DFT results

r2SCAN gives the (001) surface of K2SeO4 (space group Pnma) a surface energy per unit area of 0.27 J/m2.
r2SCAN gives the (0001) facet of Na3As-type lithium phosphide a surface energy per unit area of 0.52 J/m2.
r2SCAN predicts that the (010) facet of Ba3SrO4 (space group Amm2) has a surface energy per unit area of 0.58 J/m2.
r2SCAN predicts that the (103) facet of Ti2NbPd (space group P4/mmm) has a surface energy per unit area of 2.09 J/m2.